DFT results

| Compound | System | Theory | Remark | Result |
|---|---|---|---|---|
| HF2⁻/NH4⁺-driven aqueous cleavage of the Si-N bond in the SiO_xN_y model cluster Si(OSiH3)3-NHSiH3 | explicit solvation by 3 extra waters, 1 molar etchant in preassociated form, associative channel | PBE0-D3(BJ)/SMD//B3LYP-D4 | this method missed its lab check | ΔGRC relative to isolated reactants (T = 25 °C) 28.8 kJ mol⁻¹; ΔG at 25 °C from the separated reactants to the first transition state (Si–F bond formation with hydrogen transfer) 58.4 kJ mol⁻¹; free energy of intermediate 1 (adduct) at 25 °C with respect to the separated reactants 35.0 kJ mol⁻¹; Gibbs free energy change from the isolated reactants to the second transition state (hydrogen transfer) at 25 °C 49.2 kJ mol⁻¹; free energy of intermediate 2 (an adduct) with respect to the isolated reactants at 25 °C 13.6 kJ mol⁻¹; Gibbs free energy of TS3 (Si-N bond cleavage) relative to the separated reactants at 25 °C 29.1 kJ mol⁻¹ |
| Ga–N bond scission in GaCl2(H2O)-NHGa(OH)2(H2O), a molecular model of GaN, via acidic hydrolysis with H3O⁺ in water | extra explicit H2O: 3, etchant: 1 mol/L, reaction type: hydrolysis | ωB97M-V/SMD//B3LYP-D4 | this method missed its lab check; includes the metal's uptake of water; the metal may hold too few waters; forms with a further bridge, which can be much lower, were left out | ΔGRC relative to isolated reactants (T = 25 °C) -13.3 kJ mol⁻¹; free energy barrier to Ga–N bond breaking measured from the isolated reactants at 25 °C 57.9 kJ mol⁻¹; Gibbs energy ΔG of the post-reactive complex relative to the reactants at infinite separation (25 °C) -40.8 kJ mol⁻¹ |
| the aqueous cleavage of the Si-N bond of Si(NH2)(OH)2-NH2 (a cluster model of silicon nitride) by HF with HCl | 3 further explicit waters, etchant at 1 mol/L, its parts already together, associative path | PBE0-D3(BJ)/SMD//B3LYP-D4 | this method missed its lab check | ΔGRC relative to isolated reactants (T = 25 °C) -41.2 kJ mol⁻¹; ΔG at 25 °C from the separated reactants to the first transition state (Si–F bond formation with hydrogen transfer) -15.0 kJ mol⁻¹; free energy of intermediate 1 (adduct) at 25 °C with respect to the separated reactants -61.0 kJ mol⁻¹; ΔG‡ of TS2 (2 H transfers) measured from the separated reactants at 25 °C -50.0 kJ mol⁻¹; free energy of intermediate 2 (an adduct) with respect to the isolated reactants at 25 °C -51.0 kJ mol⁻¹; Gibbs free energy of TS3 (3 H transfers) relative to the separated reactants at 25 °C -47.8 kJ mol⁻¹ |
| neutral aqueous hydrolysis of Zr(OH)F2–OZr(OH)3 (a cluster mimicking ZrO2) at the Zr–O bond | microsolvated by 3 additional waters, hydrolysis in pure water | r2SCAN-D4/SMD//B3LYP-D4 | this method missed its lab check; includes the metal's uptake of water; the metal may hold too few waters; forms with a further bridge, which can be much lower, were left out | ΔGRC relative to isolated reactants (T = 25 °C) -97.2 kJ mol⁻¹; free energy barrier to Zr–O bond breaking measured from the isolated reactants at 25 °C -51.2 kJ mol⁻¹; Gibbs energy ΔG of the post-reactive complex relative to the reactants at infinite separation (25 °C) -65.3 kJ mol⁻¹ |
| breaking of the silicon-oxygen (Si-O) bond of Si(CH2CH2CF3)(OH)2-OSiH3, a cluster model of a low-k film or a silane monolayer, by H3PO4 in water | plus 3 explicit H2O, etchant conc. 1 M, proceeding associatively | ωB97M-V/SMD//B3LYP-D4 | this method missed its lab check | ΔGRC relative to isolated reactants (T = 25 °C) 19.0 kJ mol⁻¹; first transition-state Gibbs energy referenced to infinitely separated reactants (silicon–oxygen bond formation and 2 hydrogen transfers, 25 °C) 78.0 kJ mol⁻¹; free energy ΔG of the reaction intermediate referenced to infinitely separated reactants (adduct, 25 °C) 66.0 kJ mol⁻¹; Gibbs energy ΔG of the post-reactive complex relative to the reactants at infinite separation (25 °C) 26.1 kJ mol⁻¹ |
| cleavage of the Si–O bond of a Si(OH)2-O unit in the ring cluster Si(OH)2O(SiH2O)3 (modelling SiO2) by H3PO4 in the presence of H3O⁺ in aqueous solution | explicit solvation by 3 extra waters, 1 molar etchant in preassociated form, associative channel | ωB97M-V/SMD//B3LYP-D4 | this method missed its lab check | ΔGRC relative to isolated reactants (T = 25 °C) 32.1 kJ mol⁻¹; ΔG at 25 °C from the separated reactants to the first transition state (Si–O bond formation with hydrogen transfer) 65.3 kJ mol⁻¹; free energy of intermediate 1 (adduct) at 25 °C with respect to the separated reactants 48.5 kJ mol⁻¹; free energy of intermediate 2 (an adduct) with respect to the isolated reactants at 25 °C 62.0 kJ mol⁻¹; G_rel of TS3 (breaking Si···O bond, 2 H transfers, zero at separated reactants, 25 °C) 70.0 kJ mol⁻¹; Gibbs energy ΔG of the post-reactive complex relative to the reactants at infinite separation (25 °C) 40.8 kJ mol⁻¹ |
| H3O⁺-assisted cleavage of the Ge–O bond by HF in water for the Ge(SiH3)3-OH cluster model of SiGe | explicit solvation by 3 extra waters, 1 molar etchant in preassociated form, associative channel | r2SCAN-D4/SMD//B3LYP-D4 | this method missed its lab check | ΔGRC relative to isolated reactants (T = 25 °C) 13.0 kJ mol⁻¹; free energy ΔG of the reaction intermediate referenced to infinitely separated reactants (adduct, 25 °C) 17.1 kJ mol⁻¹; Gibbs energy ΔG of the post-reactive complex relative to the reactants at infinite separation (25 °C) 5.7 kJ mol⁻¹ |
| Ge–O bond scission in Ge(OGeH3)(OH)2-OGeH3, a molecular model of GeO2, via acidic hydrolysis with H3O⁺ in water | plus 3 explicit H2O, etchant conc. 1 M, proceeding associatively | LC-ωPBE-D3(BJ)/SMD//B3LYP-D4 | this method missed its lab check; probably too high, as the hydronium must stay beside the bond | ΔGRC relative to isolated reactants (T = 25 °C) 20.0 kJ mol⁻¹; ΔG at 25 °C from the separated reactants to the first transition state (Ge–O bond formation with hydrogen transfer) 43.6 kJ mol⁻¹; free energy of intermediate 1 (adduct) at 25 °C with respect to the separated reactants 39.5 kJ mol⁻¹; free energy of intermediate 2 (an adduct) with respect to the isolated reactants at 25 °C 50.5 kJ mol⁻¹; Gibbs free energy of TS3 (Ge-O bond cleavage) relative to the separated reactants at 25 °C 51.8 kJ mol⁻¹; Gibbs energy ΔG of the post-reactive complex relative to the reactants at infinite separation (25 °C) 28.4 kJ mol⁻¹ |